crystal & space group & case & functional & remark & result \\
\hline
rocksalt TiC & Fm$\bar{3}$m & substitutional Sb on the Ti site & r2SCAN & not checked against measurements & defect relaxation volume 5.7 Å^3; rate of change of formation energy with (001) in-plane biaxial tensile strain -141 meV/%; strain coefficient of the formation energy for uniaxial stress along [100], tension positive -57 meV/% \\
am-InGaZnO$_4$ & - & In atom (neighbours O at 2.06, 2.11, 2.12, 2.22 and 2.51 Å; nearest metal Ga at 2.94 Å; 5.33 Å from the defect) at an O vacancy (charge +1; the missing O was bonded to 1 In, 1 Ga and 2 Zn; nearest metals Ga at 1.9 Å, Zn at 2.0 Å, In at 2.5 Å, Zn at 2.6 Å and Zn at 3.3 Å) & r2SCAN & a learned potential made the glass; it may ionize in a larger cell; this form is never the stable one in HSE06 & s contribution to the local spin moment in the PAW sphere 0.005 electrons; l = 1 projected spin population in the atom's PAW augmentation sphere 0.001 electrons; local d spin magnetization in the PAW sphere 0.000 electrons \\
erbium-doped wurtzite AlN (50% of cation sites) & - & cell and ions relaxed to zero stress, single Al$_{24}$Er$_{24}$N$_{48}$ SQS cell & HSE06 & the same calculation in r2SCAN+rVV10 missed its lab check & ordinary component of the high-frequency dielectric tensor, E ⊥ c 5.12; optical dielectric constant along the c-axis 5.31 \\
P-4m2 Si$_3$Ge with 3.8×10²⁰ Ga atoms/cm³ occupying 3.12% of the Ge positions & - & ordered alloy supercell, periodic charge-neutral doping, pristine r2SCAN lattice constants, SOC not included & r2SCAN & the same calculation in HSE06 missed its lab check & hole Drude effective mass 0.330 mₑ; bare plasma frequency ω$_p$ 1.26 eV \\